Task: estimate the AM05 result for tetragonal La3Ni2C6 (I4/mmm).
Answer: mean density of states in a window of roughly ±0.4 eV centred on EF 0.705 states/eV per atom

Task: estimate the r²SCAN result for trigonal Ti2CN (P-3m1) (P-3m1 order with 100% unlike pairs).
Answer: mean density of states in a window of roughly ±0.4 eV centred on EF 0.372 states/eV per atom and E_rel (reference: P-3m1 ordering, 33% unlike pairs) 8.673 meV/atom

Q: What does r²SCAN give for hexagonal FeCo5Ge3 (P6_3/mcm)?
A: The mean density of states in a window of roughly ±0.4 eV centred on EF is 0.811 states/eV per atom, the near-EF spin polarization is -43.97 % and the maximum spin magnetic moment on a single atom is 2.770 μ_B.

Q: What does HSE12s+SOC give for La2Cu2O5 (Pbam)?
A: The mean density of states in a window of roughly ±0.4 eV centred on EF is 0.186 states/eV per atom.

Q: What does r²SCAN give for orthorhombic Pd2CuPb (Pmmn)?
A: The mean density of states in a window of roughly ±0.4 eV centred on EF is 0.378 states/eV per atom.

Q: What does rev-vdW-DF2 give for monoclinic Pd3TiTeSe7 (Cm)?
A: The mean density of states in a window of roughly ±0.4 eV centred on EF is 0.411 states/eV per atom.

Q: What does r²SCAN give for MnFe8Ni3 (Pmmm) (on the lattice of MnFe8Pd3)?
A: The mean density of states in a window of roughly ±0.4 eV centred on EF is 0.730 states/eV per atom, the near-EF spin polarization is -59.33 % and the maximum spin magnetic moment on a single atom is 3.836 μ_B.

Q: What does GGA-PBEsol give for Ca2ZrBiO6 (P21/c)?
A: The mean density of states in a window of roughly ±0.4 eV centred on EF is 0.212 states/eV per atom.

Task: estimate the optB88-vdW result for trigonal Ta2TiSi3C6 (P3m1) (+3% biaxial strain in the (11-20) plane) (remark: doubtful: the average over energy may be far from the value at the Fermi level itself, and can even change the other way).
Answer: mean density of states in a window of roughly ±0.4 eV centred on EF 0.314 states/eV per atom

Q: What does GGA-PBEsol give for NiSbO2 (C2221) (no spin)?
A: The mean density of states in a window of roughly ±0.4 eV centred on EF is 0.681 states/eV per atom and the ΔE relative to the ferromagnetic (FM) start is 183.6 meV per Ni atom.

Q: What does SCAN+rVV10 give for orthorhombic MoCo (Pmma)?
A: The mean density of states in a window of roughly ±0.4 eV centred on EF is 0.882 states/eV per atom.

Task: estimate the DFT-LDA result for Sn (Cmcm) (-1.5% biaxial strain in the (001) plane).
Answer: mean density of states in a window of roughly ±0.4 eV centred on EF 0.100 states/eV per atom

Q: What does rev-vdW-DF2 give for monoclinic SnPt3Se8 (C2/m) (+3.38% shear strain between [010] and [100]) (remark: doubtful: it relaxed to a cell whose proportions differ from the given one's by over 8%)?
A: The mean density of states in a window of roughly ±0.4 eV centred on EF is 0.237 states/eV per atom, the total energy per atom referenced to zero strain is 1.882 meV/atom and the shear stress σs is 0.803 GPa.

Q: What does r²SCAN give for LaAuZn (Pnma)?
A: The mean density of states in a window of roughly ±0.4 eV centred on EF is 0.665 states/eV per atom.

Q: What does GGA-PBEsol give for MnIrCoAl (F-43m)?
A: The mean density of states in a window of roughly ±0.4 eV centred on EF is 0.601 states/eV per atom, the near-EF spin polarization is 79.87 % and the maximum spin magnetic moment on a single atom is 2.895 μ_B.

Q: What does r²SCAN give for orthorhombic NbVTi2O8 (C222)?
A: The mean density of states in a window of roughly ±0.4 eV centred on EF is 0.285 states/eV per atom, the near-EF spin polarization is 91.47 % and the maximum spin magnetic moment on a single atom is 1.742 μ_B.

Task: estimate the HSE result for orthorhombic Ta6CrMo5 (Immm) (+3% biaxial strain in the (010) plane, other dimensions held).
Answer: mean density of states in a window of roughly ±0.4 eV centred on EF 0.738 states/eV per atom, total energy per atom referenced to zero strain 46.83 meV/atom and direction-averaged in-plane stress σip (positive for tension) 14.41 GPa

Task: estimate the r²SCAN+rVV10 result for rhombohedral CaRuPb2O6 (R-3) (R-3 order with 57% unlike pairs).
Answer: mean density of states in a window of roughly ±0.4 eV centred on EF 0.218 states/eV per atom, near-EF spin polarization 77.66 % and maximum spin magnetic moment on a single atom 1.340 μ_B

Task: estimate the OFR2 result for monoclinic VFe5S8 (Pm) (-2.4% biaxial strain in the (001) plane).
Answer: mean density of states in a window of roughly ±0.4 eV centred on EF 0.700 states/eV per atom

Task: estimate the GGA-PBEsol result for rhombohedral Tl2SbBi (R3m).
Answer: mean density of states in a window of roughly ±0.4 eV centred on EF 0.213 states/eV per atom and relative energy vs. P-4m2 ordering 0.465 meV/atom

Q: What does GGA-PBEsol give for monoclinic Ba3Sr3Ir3Al2Ga (Cm)?
A: The mean density of states in a window of roughly ±0.4 eV centred on EF is 0.836 states/eV per atom.

Task: estimate the r²SCAN+rVV10 result for rhombohedral Hf7Co6 (R-3m).
Answer: mean density of states in a window of roughly ±0.4 eV centred on EF 0.861 states/eV per atom

Q: What does r²SCAN give for orthorhombic SiPdGe (Pnma)?
A: The mean density of states in a window of roughly ±0.4 eV centred on EF is 0.258 states/eV per atom.

Q: What does r²SCAN+D3(BJ) give for HfZr2TiTe8 (P2/m) (at 8 GPa)?
A: The mean density of states in a window of roughly ±0.4 eV centred on EF is 0.318 states/eV per atom.